Computed values

Within r2SCAN+rVV10, amorphous Nb58Ti30Ge12 oxide (remark: a learned potential made the glass) is found to have a density of 4.192 g/cm³, a Young's modulus of 79.3 GPa, a mean coordination of the cations of 5.45, a mean bond length of 1.930 Å and a formation energy of -2.84 eV/atom.
amorphous HfBaLaAlO$_{x}$ (Hf:Ba:La:Al = 33:31:30:6) was studied in r2SCAN+rVV10 (remark: a learned potential made the glass), where its density equals 6.591 g/cm³, its Young's modulus equals 70.9 GPa, its mean coordination of the cations equals 6.16, its mean bond length equals 2.411 Å and its formation energy equals -3.53 eV/atom.
Within a learned potential, amorphous As–Te–Se (44 at.% As, 36.4 at.% Te and 19.6 at.% Se) is found to have a density of 4.968 g/cm³, a number density of 31.53 atoms/nm³ and a mean coordination of 2.489.
Within a learned potential, amorphous As–Te–Se (31 at.% As, 56.6 at.% Te and 12.4 at.% Se) is found to have a density of 5.296 g/cm³, a number density of 30.31 atoms/nm³ and a mean coordination of 2.452.
amorphous Sb47As15Te29S9 was studied in r2SCAN+rVV10 (remark: a learned potential made the glass), where its density equals 5.607 g/cm³, its Young's modulus equals 24.0 GPa, its mean coordination equals 2.75, its mean bond length equals 2.775 Å and its formation energy equals 0.0273 eV/atom.
amorphous Hf52Y21Zr16Si11 oxide was studied in r2SCAN+rVV10 (remark: a learned potential made the glass), where its density equals 7.198 g/cm³, its Young's modulus equals 124 GPa, its mean coordination of the cations equals 6.06, its mean bond length equals 2.115 Å and its formation energy equals -3.66 eV/atom.
amorphous aluminum yttrium oxide (Al$_{0.61}$Y$_{0.39}$O$_{1.5}$) was studied in r2SCAN+rVV10 (remark: a learned potential made the glass), where its density equals 4.034 g/cm³, its Young's modulus equals 122 GPa, its mean coordination of the cations equals 5.23, its mean bond length equals 2.045 Å and its formation energy equals -3.48 eV/atom.
amorphous Hf81Ti11La8 oxide was studied in r2SCAN+rVV10 (remark: a learned potential made the glass), where its density equals 8.562 g/cm³, its Young's modulus equals 140 GPa, its mean coordination of the cations equals 6.43, its mean bond length equals 2.132 Å and its formation energy equals -3.69 eV/atom.
amorphous Fe–Co–Si–B (55 at.% Fe, 13 at.% Co, 12 at.% Si and 20 at.% B) was studied in r²SCAN (remark: a learned potential made the glass), where its density equals 7.057 g/cm³, its mean coordination equals 11.9, its mean bond length equals 2.447 Å and its formation energy equals -0.0640 eV/atom.
amorphous aluminum yttrium oxide (Al$_{0.86}$Y$_{0.14}$O$_{1.5}$) was studied in r2SCAN+rVV10 (remark: a learned potential made the glass), where its density equals 3.479 g/cm³, its Young's modulus equals 138 GPa, its mean coordination of the cations equals 4.70, its mean bond length equals 1.898 Å and its formation energy equals -3.32 eV/atom.
Within r2SCAN+rVV10, amorphous In–Se (16 at.% In and 84 at.% Se) (remark: a learned potential made the glass) is found to have a density of 4.776 g/cm³, a Young's modulus of 18.9 GPa, a mean coordination of 2.66, a mean bond length of 2.545 Å and a formation energy of -0.153 eV/atom.
Within r2SCAN+rVV10, amorphous Ge–Si–Te–Se (26 at.% Ge, 18 at.% Si, 19 at.% Te and 37 at.% Se) (remark: a learned potential made the glass) is found to have a density of 4.274 g/cm³, a Young's modulus of 21.7 GPa, a mean coordination of 2.88, a mean bond length of 2.471 Å and a formation energy of -0.158 eV/atom.